Calculated properties

tetragonal Zn4AuPd3 (P4/mmm) / LDA / electronic DOS in a window of about ±0.4 eV centered on the Fermi energy 0.286 states/eV per atom
monoclinic VSr2N3 (C2/c), (001) surface, 6.1 Å film / r2SCAN / theoretical minimum vertical band gap 2.017 eV
hexagonal GaHf6Sb2 (P-62m), As-for-Sb substitution, 1 in 6 / PBEsol / electronic DOS in a window of about ±0.4 eV centered on the Fermi energy 0.389 states/eV per atom
triclinic Be4Si4SbNAs6 (P1) / r2SCAN / density ρ 4.223 g/cm3 / mean nearest-neighbour (NN) spacing 2.124 Å / lattice constant a 6.366 Å / unit-cell parameter b 6.395 Å / c 7.476 Å / mean nearest-neighbour (NN) distance of nitrogen for a coordination number of 4 1.879 Å